DFT-HSE06 run on wurtzite GaN with 16.7% Gd on the cation sublattice, zero stress, single Ga40Gd8N48 SQS, monodomain state (remark: not checked against measurements) finished: elastic modulus C11 = 287 GPa, elastic modulus C12 = 128 GPa, elastic modulus C13 = 110 GPa, elastic modulus C33 = 288 GPa, elastic modulus C44 = 78 GPa
DFT-PBEsol run on Pca2₁ Hf0.5Zr0.5O2 with 3.12% Ca on cation sites, compensated by vacancies on 1.56% of O sites, biaxially strained (-2%) (001) film, one Zr16Hf15CaO63 special quasi-random supercell, monodomain state, direction 1 the long axis and direction 3 the polar axis, with P measured from fluorite (remark: not checked against measurements) finished: elastic modulus C11 = 421 GPa, elastic modulus C22 = 379 GPa, elastic modulus C33 = 402 GPa, elastic modulus C23 = 146 GPa, elastic modulus C13 = 142 GPa, elastic modulus C12 = 194 GPa
r2SCAN+rVV10 run on polar orthorhombic (Pca21) HfO2 with Gd on 12.5% of the cation sites, Ge on 6.25% of the cation sites and compensating vacancies on 3.12% of the O sites, stress-free, one quasi-random Hf26Gd4Ge2O62 cell, single domain, axis 1 the long one and 3 along the polarization as counted from fluorite (remark: not checked against measurements) finished: elastic modulus C11 = 334 GPa, elastic modulus C22 = 365 GPa, elastic modulus C33 = 365 GPa, elastic modulus C23 = 125 GPa, elastic modulus C13 = 110 GPa, elastic modulus C12 = 138 GPa
DFT-PBEsol run on polar orthorhombic (Pca21) Hf0.5Zr0.5O2 with Si on 9.38% of the cation sites, stress-free, one quasi-random Zr15Hf14Si3O64 cell, single domain, axis 1 the long one and 3 along the polarization as counted from fluorite (remark: not checked against measurements) finished: elastic modulus C11 = 270 GPa, elastic modulus C22 = 329 GPa, elastic modulus C33 = 323 GPa, elastic modulus C23 = 102 GPa, elastic modulus C13 = 70 GPa, elastic modulus C12 = 103 GPa
DFT-PBEsol run on wurtzite GaN with La on 8.33% of the cation sites, (0001) film at 0% biaxial strain, one quasi-random Ga44La4N48 cell, single domain (remark: not checked against measurements) finished: elastic modulus C11 = 288 GPa, elastic modulus C12 = 124 GPa, elastic modulus C13 = 100 GPa, elastic modulus C33 = 316 GPa, elastic modulus C44 = 75 GPa
DFT (LDA) run on Na-Y co-doped wurtzite ZnO with 8.33% Na and 8.33% Y on the cation sites, zero stress, single Zn40Na4Y4O48 SQS, monodomain state (remark: not checked against measurements) finished: elastic modulus C11 = 181 GPa, elastic modulus C12 = 117 GPa, elastic modulus C13 = 106 GPa, elastic modulus C33 = 170 GPa, elastic modulus C44 = 32 GPa
DFT-r2SCAN run on wurtzite AlN with 50% In on the cation sublattice, zero stress, single Al24In24N48 SQS, monodomain state (remark: not checked against measurements) finished: elastic modulus C11 = 294 GPa, elastic modulus C12 = 123 GPa, elastic modulus C13 = 100 GPa, elastic modulus C33 = 299 GPa, elastic modulus C44 = 78 GPa
DFT-PBEsol run on Ca-Si co-doped wurtzite AlN with 25% Ca and 25% Si on the cation sites, zero stress, single Al24Ca12Si12N48 SQS, monodomain state (remark: not checked against measurements) finished: elastic modulus C11 = 255 GPa, elastic modulus C12 = 119 GPa, elastic modulus C13 = 106 GPa, elastic modulus C33 = 249 GPa, elastic modulus C44 = 80 GPa
DFT-PBEsol run on wurtzite AlN with 25% Sc on the cation sublattice, (0001) film, 0% biaxial strain, one Al36Sc12N48 SQS, single-domain (remark: not checked against measurements) finished: elastic modulus C11 = 313 GPa, elastic modulus C12 = 146 GPa, elastic modulus C13 = 128 GPa, elastic modulus C33 = 224 GPa, elastic modulus C44 = 99 GPa
DFT-HSE06 run on Mg-Ge co-doped wurtzite GaN with 16.7% Mg and 16.7% Ge on the cation sites, zero stress, single Ga32Mg8Ge8N48 SQS, monodomain state (remark: not checked against measurements) finished: elastic modulus C11 = 333 GPa, elastic modulus C12 = 123 GPa, elastic modulus C13 = 93 GPa, elastic modulus C33 = 349 GPa, elastic modulus C44 = 93 GPa
DFT-r2SCAN run on Pca2₁ Hf0.25Zr0.75O2 with 6.25% Sc on cation sites, compensated by vacancies on 1.56% of O sites, stress-free, one Zr23Hf7Sc2O63 SQS, monodomain, 1 = long axis, 3 = polarization direction with fluorite as the nonpolar reference (remark: not checked against measurements) finished: elastic modulus C11 = 351 GPa, elastic modulus C22 = 384 GPa, elastic modulus C33 = 386 GPa, elastic modulus C23 = 127 GPa, elastic modulus C13 = 105 GPa, elastic modulus C12 = 137 GPa
DFT (LDA) run on polar orthorhombic (Pca21) HfO2 with Ce on 18.8% of the cation sites, stress-free, one quasi-random Hf26Ce6O64 cell, single domain, axis 1 the long one and 3 along the polarization as counted from fluorite (remark: not checked against measurements) finished: elastic modulus C11 = 381 GPa, elastic modulus C22 = 405 GPa, elastic modulus C33 = 394 GPa, elastic modulus C23 = 153 GPa, elastic modulus C13 = 141 GPa, elastic modulus C12 = 167 GPa
r2SCAN+rVV10 run on Ca-Si co-doped wurtzite AlN with 8.33% Ca and 8.33% Si on the cation sites, (0001) film, -1% biaxial strain, one Al40Ca4Si4N48 SQS, single-domain (remark: not checked against measurements) finished: elastic modulus C11 = 371 GPa, elastic modulus C12 = 145 GPa, elastic modulus C13 = 113 GPa, elastic modulus C33 = 357 GPa, elastic modulus C44 = 100 GPa
r2SCAN+rVV10 run on Al,Gd-codoped polar orthorhombic (Pca2_1) ZrO2 with Al on 6.25% and Gd on 6.25% of the cation sites and compensating vacancies on 3.12% of the O sites, stress-free, one Zr28Al2Gd2O62 SQS, monodomain, 1 = long axis, 3 = polarization direction with fluorite as the nonpolar reference (remark: not checked against measurements; a more distorted form of the stress-free polar phase is lower) finished: elastic modulus C11 = 300 GPa, elastic modulus C22 = 359 GPa, elastic modulus C33 = 337 GPa, elastic modulus C23 = 121 GPa, elastic modulus C13 = 100 GPa, elastic modulus C12 = 131 GPa
DFT-r2SCAN run on Pca2₁ Hf0.5Zr0.5O2 with 6.25% Ce on the cation sites, biaxially strained (+3%) (001) film, one Hf15Zr15Ce2O64 special quasi-random supercell, monodomain state, direction 1 the long axis and direction 3 the polar axis, with P measured from fluorite (remark: not checked against measurements) finished: elastic modulus C11 = 29 GPa, elastic modulus C22 = 319 GPa, elastic modulus C33 = 316 GPa, elastic modulus C23 = 85 GPa, elastic modulus C13 = -5 GPa, elastic modulus C12 = -22 GPa
DFT (LDA) run on Pca2₁ Hf0.5Zr0.5O2 with 6.25% Al on cation sites, compensated by vacancies on 1.56% of O sites, biaxially strained (+1%) (001) film, one Hf15Zr15Al2O63 special quasi-random supercell, monodomain state, direction 1 the long axis and direction 3 the polar axis, with P measured from fluorite (remark: not checked against measurements) finished: elastic modulus C11 = 310 GPa, elastic modulus C22 = 382 GPa, elastic modulus C33 = 378 GPa, elastic modulus C23 = 128 GPa, elastic modulus C13 = 100 GPa, elastic modulus C12 = 117 GPa
DFT-PBEsol run on Al/Ta co-substituted Pca2₁ ZrO2 (Al on 6.25% of cation sites, Ta on 6.25% of cation sites), stress-free, one Zr28Al2Ta2O64 SQS, monodomain, 1 = long axis, 3 = polarization direction with fluorite as the nonpolar reference (remark: not checked against measurements) finished: elastic modulus C11 = 317 GPa, elastic modulus C22 = 366 GPa, elastic modulus C33 = 366 GPa, elastic modulus C23 = 125 GPa, elastic modulus C13 = 95 GPa, elastic modulus C12 = 123 GPa
DFT-r2SCAN run on La,Ce-codoped polar orthorhombic (Pca2_1) ZrO2 with La on 6.25% and Ce on 3.12% of the cation sites and compensating vacancies on 1.56% of the O sites, stress-free, one Zr29La2CeO63 SQS, monodomain, 1 = long axis, 3 = polarization direction with fluorite as the nonpolar reference (remark: not checked against measurements) finished: elastic modulus C11 = 314 GPa, elastic modulus C22 = 353 GPa, elastic modulus C33 = 359 GPa, elastic modulus C23 = 123 GPa, elastic modulus C13 = 102 GPa, elastic modulus C12 = 123 GPa
DFT-PBEsol run on wurtzite AlN with Zn on 16.7% of the cation sites and Ti on 16.7% of the cation sites, stress-free, one quasi-random Al32Zn8Ti8N48 cell, single domain (remark: not checked against measurements) finished: elastic modulus C11 = 319 GPa, elastic modulus C12 = 140 GPa, elastic modulus C13 = 121 GPa, elastic modulus C33 = 274 GPa, elastic modulus C44 = 88 GPa
DFT-HSE06 run on cation-deficient wurtzite Zn0.67Mg0.33O with 4.17% of cation sites vacant to compensate Y on 8.33% of cation sites, zero stress, single Zn26Mg16Y4O48 SQS, monodomain state (remark: not checked against measurements) finished: elastic modulus C11 = 186 GPa, elastic modulus C12 = 102 GPa, elastic modulus C13 = 94 GPa, elastic modulus C33 = 164 GPa, elastic modulus C44 = 44 GPa
DFT-HSE06 run on Al/Nb co-substituted Pca2₁ HfO2 (Al on 3.12% of cation sites, Nb on 3.12% of cation sites), stress-free, one Hf30AlNbO64 SQS, monodomain, 1 = long axis, 3 = polarization direction with fluorite as the nonpolar reference (remark: not checked against measurements) finished: elastic modulus C11 = 339 GPa, elastic modulus C22 = 412 GPa, elastic modulus C33 = 411 GPa, elastic modulus C23 = 130 GPa, elastic modulus C13 = 93 GPa, elastic modulus C12 = 127 GPa
DFT-PBEsol run on Pca2₁ HfO2 with 6.25% Gd on cation sites, compensated by vacancies on 1.56% of O sites, biaxially strained (-3%) (001) film, one Hf30Gd2O63 special quasi-random supercell, monodomain state, direction 1 the long axis and direction 3 the polar axis, with P measured from fluorite (remark: not checked against measurements) finished: elastic modulus C11 = 448 GPa, elastic modulus C22 = 379 GPa, elastic modulus C33 = 419 GPa, elastic modulus C23 = 153 GPa, elastic modulus C13 = 151 GPa, elastic modulus C12 = 209 GPa
DFT (LDA) run on Sc/Nb co-substituted Pca2₁ HfO2 (Sc on 6.25% of cation sites, Nb on 6.25% of cation sites), stress-free, one Hf28Sc2Nb2O64 SQS, monodomain, 1 = long axis, 3 = polarization direction with fluorite as the nonpolar reference (remark: not checked against measurements) finished: elastic modulus C11 = 421 GPa, elastic modulus C22 = 412 GPa, elastic modulus C33 = 397 GPa, elastic modulus C23 = 138 GPa, elastic modulus C13 = 131 GPa, elastic modulus C12 = 168 GPa
DFT-r2SCAN run on cation-deficient wurtzite ZnO with 6.25% of cation sites vacant to compensate Al on 12.5% of cation sites, zero stress, single Zn39Al6O48 SQS, monodomain state (remark: not checked against measurements) finished: elastic modulus C11 = 189 GPa, elastic modulus C12 = 108 GPa, elastic modulus C13 = 93 GPa, elastic modulus C33 = 189 GPa, elastic modulus C44 = 39 GPa